1. fluorinated α-phase Al2O3(0001) with 15.3 F per square nanometre, ligand transfer F* + NbCl5 → Cl* + NbFCl4, which hands Cl to a top Al atom (originally bonded to 3 O and 3 F), 1.37 nm² cell: r2SCAN+rVV10 (remark: the saddle covers only part of the step) chlorine-aluminum distance in the transition-state geometry, for the bond that forms 2.20 angstrom, niobium-fluorine distance in the transition-state geometry, for the bond that forms 2.70 angstrom, r(Nb-Cl) at the TS, bond broken 2.67 angstrom, F-Al interatomic distance at the saddle point, shorter of two bonds the reaction breaks 1.70 angstrom, F-Al distance at the transition state, a bond that the reaction breaks, longer of two 2.35 angstrom, lower bound on the imaginary-mode wavenumber of the transition state 77 1/cm